First-principles data

Pb8Se3STe4 (I4/mmm, No. 139) by DFT-PBEsol -> Debye temperature from elastic constants 193.9 K
Rh2CoNi2Al5 (C2/m) by DFT-PBEsol -> computed VBM–CBM gap 0.00 eV
GeSiO4 (Cc, No. 9), neutral germanium vacancy (site 1 of 2), 24-atom supercell, elemental reference states by DFT-PBEsol (remark: doubtful: it includes the strain energy of another functional's geometry) -> defect formation energy 11.30 eV
Pb6S3SeTe2 (P2/m, No. 10), (110) surface, d_slab = 3.8 Å by PBE0@PBE -> E_vac − E_CBM 3.39 eV
Bi2Sb2Se3Te3 (Pm), sheet, 2 layers by PBEsol+D3 -> cleavage energy 0.52 J/m²
Mg6TeSeO12 (R-3, No. 148) by r²SCAN+rVV10 -> ΔEf -2.28 eV per atom
C15 CaIr2 (Fd-3m, No. 227), neutral calcium vacancy, Ca-rich case, periodic cell with 24 atoms by DFT-PBEsol -> defect formation energy 3.94 eV
AlGa4P4Sb (Cm) by DFT-PBE (remark: doubtful) -> conduction-band effective mass 0.10 m_0
2H-silver cobalt oxide (P63/mmc, No. 194), (11-20) surface, d_slab = 5.7 Å by DFT-PBEsol -> specific surface energy 1.52 J/m²
CsCl-type cesium iodide (Pm-3m, No. 221), (110) surface, d_slab = 13.2 Å by revPBE+D3 -> E_vac − E_VBM 4.82 eV; vs lab value: CsI (Pm-3m): ionisation energy 6.4 eV (photoemission threshold)
SrMgSnZrO6 (I-4) by DFT-r2SCAN -> cell volume per atom 12.7 Å³/atom
wurtzite beryllium selenide, (11-20) surface, d_slab = 14.6 Å by DFT (LDA) -> E_vac − E_VBM 6.14 eV
rutile-type chromium dioxide, (100) surface, d_slab = 6.6 Å by MACE-MPA-0 (machine-learned potential) -> specific surface energy 0.95 J/m²
FeB-type YNi, (001) surface, d_slab = 5.4 Å by DFT-PBEsol -> density of states within about 0.2 eV of the Fermi energy 0.584 states/eV per atom
Pt2GeSi (Pmn21) by DFT-r2SCAN -> density of states within about 0.4 eV of the Fermi energy 0.251 states/eV per atom
α-ThSi2-type LaSi2 (I41/amd), neutral Si interstitial, 30-atom cell by r²SCAN+SOC -> density of states within about 0.4 eV of the Fermi energy 0.428 states/eV per atom